First-principles data

Calculations on (NH<sub>4</sub>)<sub>3</sub>KCu<sub>2</sub>Cl<sub>8</sub>·4H<sub>2</sub>O (P-4, tetragonal) with HSE06 yield a calculated direct band gap of 3.89 eV.
Calculations on RbMg2Zn2P3 (R-3m) with HSE06 yield a calculated direct band gap of 0.91 eV and a calculated E<sub>g</sub> (with SOC) of 0.89 eV.